## Cu (space group Fm-3m), solute element Mo at the (111)-oriented free surface, unreconstructed, with the B step (close-packed, with a triangular microfacet), on the vicinal (332) surface with terraces 11.7 Å wide, one Mo per 7.6 Å of step, with Mo in place of a step-edge Cu atom
RPBE on rescaled PBEsol geometries results
remark: relaxed with another moment than this method's
Mo site moment, m(Mo): 2.6 μB